| compound | symmetry | theory | Drude plasma frequency [eV] |
|---|---|---|---|
| TiNiGa | P-62m | r²SCAN, from the optical spectrum | 2.39 |